Compound, Symmetry, Method, Result
TaTi2Zn2, "I4/mmm, #139", r2SCAN meta-GGA, volume 16 Å³/atom
HfMn2Si2, "I4/mmm, #139", r2SCAN meta-GGA, "sizes of spin moments (with spin-orbit coupling, Mn) 2.29 μB; net spin moment (with spin-orbit coupling) 4.45 μB per formula unit"
Ba4Pd2Pt, I-42d, r2SCAN meta-GGA, mean Bader basin volume (Ba) 29.2 Å³; mean Bader basin volume (Pd) 38.1 Å³; mean Bader basin volume (Pt) 39.6 Å³
AuS2Tl, "P4/mbm, #127", r2SCAN+rVV10, resistivity times mean free path along worst axis 612 ×10⁻¹⁶ Ω m²
ScPtGa, Pnma, r2SCAN meta-GGA, field gradient Vzz (Sc) 0.92 ×10²¹ V/m²; field gradient's asymmetry (Sc) 0.81; quadrupole coupling size (Sc) 4.89 MHz; highest NQR line (Sc) 0.974 MHz; field gradient Vzz (Ga) 10.5 ×10²¹ V/m²; field gradient's asymmetry (Ga) 0.09
V2WFe, Pmma, r2SCAN meta-GGA, mean Bader charge (V) 0.77 e; mean Bader charge (W) -0.82 e; mean Bader charge (Fe) -0.71 e
Mg2SnZr, "P4/mmm, #123", r2SCAN meta-GGA, permittivity at 633 nm (ε1) 1.8; permittivity at 633 nm (ε2) 16
Li4Ba2GeSi, Pmm2, r2SCAN meta-GGA, interband ε2 (0.5 eV) 0.69; interband ε2 (0.75 eV) 2.1; interband ε2 (1 eV) 2.9; interband ε2 (1.25 eV) 6.2; interband ε2 (1.5 eV) 16; interband ε2 (2 eV) 14